Computed values

With DFT (r2SCAN), we obtain for SrNi2Ga3 in P6/mmm a density of states within about 0.2 eV of the Fermi level of 0.681 states/eV per atom, a Drude plasma energy (mean over directions) of 5.222 eV, a Drude plasma energy (in the basal plane) of 4.868 eV, a Drude plasma energy (along c) of 5.865 eV, a resistivity times mean free path, ρλ (mean over directions) of 10.03 10⁻¹⁶ Ω m² and a resistivity times mean free path, ρλ (in the basal plane) of 10.67 10⁻¹⁶ Ω m². With MGGAC, we obtain for CuAg<sub>3</sub> in #123 a density of states within about 0.2 eV of the Fermi level of 0.259 states/eV per atom and a mean Fermi velocity of 11.98 10⁵ m/s. With SCAN, we obtain for CdIr2Sn2 in P-3m1 (+1% biaxial strain in the (0001) plane) a density of states within about 0.2 eV of the Fermi level of 0.377 states/eV per atom, an energy relative to the unstrained cell of 2.299 meV/atom and a mean in-plane stress, positive in tension of 2.088 GPa. Calculations on MoNbZr in #156 with WC yield a density of states within about 0.2 eV of the Fermi level of 1.155 states/eV per atom and a mean Fermi velocity of 3.913 10⁵ m/s.